First-principles data

LDA predicts that α-MoO3 (remark: doubtful: it includes the strain energy of another functional's geometry) has an energy difference ΔE with respect to the P21/m phase of -0.13 meV atom⁻¹.

MS2 gives WMo [R-3m] (remark: doubtful: it includes the strain energy of another functional's geometry) an energy difference ΔE with respect to the P21/m phase of 419.5 meV atom⁻¹.

r2SCAN+rVV10 gives 2H-MoTe2 (remark: doubtful: it includes the strain energy of another functional's geometry) an energy difference ΔE with respect to the P21/m phase of -15.46 meV atom⁻¹.